According to r2SCAN+D4, CdLi4N2 in C2/m (biaxially strained by -1.2% in the (0001) plane) has an energy at which optical absorption first reaches 10 per micrometre of 2.239 eV, a reflectance at 589 nm of 28.57 %, a n(589 nm) of 3.276, a n(193 nm) of 1.363 and a k (193 nm) of 1.151.

According to r²SCAN, Ru2Sr3S7 in I4/mmm has an electronic density of states near the Fermi level (within about 0.4 eV) of 0.832 states/eV per atom.